[r²SCAN on HSE06 geometries] wurtzite AlN (P63mc), Os on Al's site, charge +2, spin 1/2, about Cs symmetry, nucleus: Al with 4 N at 1.85 to 1.98 Å, 2.99 Å from the atom with the most spin, mean of 2 alike (remark: the isotropic part lacks core polarization): ²⁷Al isotropic hyperfine coupling constant = 22.7 MHz, b(²⁷Al) = (A∥ − A_iso)/2 = 2.56 MHz
[r²SCAN on HSE06 geometries] α-aluminium oxide, Ta interstitial defect (Ta_{i}), charge +1, spin 1, about S6 symmetry, nucleus: Al with 6 O at 1.83 to 1.98 Å, 3.69 Å from the atom with the most spin, mean of 6 alike (remark: the isotropic part lacks core polarization): ²⁷Al isotropic hyperfine coupling constant = 6.93 MHz, b(²⁷Al) = (A∥ − A_iso)/2 = 0.61 MHz